Al3In3SbAs5 [Cm, monoclinic] by WC (remark: doubtful: it includes the strain energy of another functional's geometry) -> In6SbAs5–Al6SbAs5 mixing energy (Cm endmembers as reference) -3.465 meV per atom